| Formula | Case | Method | Stretched Al-C bond length in the TS geometry (bond breaking) [Å] | Magnitude of the imaginary vibrational wavenumber at the saddle point, slab kept rigid [cm^-1] | net atomic Bader charges summed over the adsorbate in the transition state [e] | Change in forward activation energy on including zero-point energy [eV] |
|---|---|---|---|---|---|---|
| reaction Al(C2H5)2(dmap)* → Al(C2H5)(dmap)* + C2H5* on Al-terminated θ-CuAl2(001) | dmap: 1-dimethylamino-2-propoxide | rev-vdW-DF2 | 3.12 | 52 | -1.44 | -0.02 |